CHGNet 0.3.0 (machine-learned potential) run on Ni4N [Pm-3m], +2.4% biaxial strain in the (001) plane (remark: without LO-TO splitting) finished: maximum zone-center phonon frequency (no LO-TO splitting) = 444 cm⁻¹
hybrid DFT (HSE06) run on FrNbS4Tl2 [I-42m], -1.6% uniaxial strain along [110] finished: calculated minimum direct energy gap = 3.317 eV
hybrid DFT (HSE06) run on Ga2Li2Se3Te [C2] finished: calculated energy band gap = 2.92 eV
DFT (LDA) run on AlLaS2 [P21/m] finished: calculated energy band gap = 0.64 eV
hybrid DFT (HSE06) run on Al3In3N5P [P3m1] finished: calculated energy band gap = 0.00 eV
GW (G0W0@LDA) run on rock-salt BaO [Fm-3m] finished: calculated minimum direct energy gap = 3.382 eV [experimental value: smallest direct gap 3.98 eV (NaCl type, single crystal, 2 K, direct gap at X point)]
hybrid DFT (HSE06) run on Al3As4Ga2P [Imm2], at 1 GPa finished: unit cell dimension a = 3.971 angstrom, lattice constant b = 3.972 angstrom, c-axis lattice parameter = 28.07 angstrom, theoretical density = 4.133 g cm⁻³, mean NN distance = 2.426 angstrom, shortest P–neighbor distance in the first coordination shell = 2.384 angstrom
hybrid DFT (HSE06) run on As2Ba2Mn3O2 [I-4m2] finished: formation energy per atom = -1.59 eV/atom
PET-OMAD-S (machine-learned potential) run on Au2In3Sb [R3m] finished: incompressibility = 71 GPa
TASK run on Ca2HgSSe2 [Cmc21] (remark: doubtful) finished: electron effective mass = 1.50 m0
PET-MAD-S 1.6 (machine-learned potential) run on MgO2Zn [I41/amd], -2.4% uniaxial strain along [001] finished: average lattice thermal conductivity at 300 K = 15.29 W/(m·K), κ_lat ⊥ c at 300 K = 14.76 W/(m·K), c-axis lattice thermal conductivity at 300 K = 16.35 W/(m·K), mean κ_lat of the monoisotopic crystal at T = 300 K = 15.50 W/(m·K)
DFT (r2SCAN) run on Hf2N2O [I4/mmm] finished: wavenumber of the lowest-lying optical phonon at the Brillouin zone centre (negative if imaginary) = 169.9 cm⁻¹, average lattice thermal conductivity at 300 K = 28.14 W/(m·K), c-axis lattice thermal conductivity at 300 K = 20.16 W/(m·K), mean κ_lat of the monoisotopic crystal at T = 300 K = 28.28 W/(m·K)